With PET-OMAD-S (machine-learned potential), we obtain for ordered In0.5Ga0.5As (Cmmm, no. 65) a cell volume per atom of 26.9 Å^3/atom.

With optB88-vdW, we obtain for Mg6S5 (C2/m) a calculated bandgap energy of 1.27 eV.

Calculations on Cu2 Ti3 W1 (P4/mmm, no. 123) with PET-MAD-S 1.6 (machine-learned potential) yield a lowest ω_opt(Γ) (< 0 if imaginary) of 92.17 1/cm.

Calculations on V3Ta5 (P4/mmm) with DFT (r2SCAN) yield a room-temperature resistivity of 27.8 μΩ cm.

With MACE-MPA-0 (machine-learned potential), we obtain for WH (P63/mmc) (-4.5% biaxial strain in the (0001) plane, other dimensions held) an energy difference ΔE with respect to the unstrained lattice of 93.90 meV per atom and an average in-plane normal stress (+ tensile, − compressive) of -40.42 GPa.

With DFT (PBEsol), we obtain for Cu8 Ru1 (I4/mmm, no. 139) an enthalpy of formation of 0.14 eV per atom.

With OFR2, we obtain for Ba2 Cr1 O5 S1 Sb1 (I4mm, no. 107) a net spin moment of 0.30 μ_B/atom.

With DFT (PBEsol), we obtain for Al1 Ga1 O6 Y2 (P21/c, no. 14) an enthalpy of formation of -3.12 eV per atom.

Calculations on Cu1 Ni1 P2 Y1 (I-4m2, no. 119) with HSE12s+SOC yield a calculated bandgap energy of 0.00 eV.

With DFT (LDA), we obtain for Au6 Ta1 V1 (Cmmm, no. 65) a calculated bandgap energy of 0.00 eV.

With DFT (r2SCAN), we obtain for Ge2 Pb1 Si1 (C2/m, no. 12) (+3% uniaxial deformation along [010]) a cell volume per atom of 26.5 Å^3/atom.

Calculations on ZnPt2In (Cmcm) with DFT (LDA) yield a density of states within about 0.2 eV of the Fermi energy of 0.248 states/eV per atom.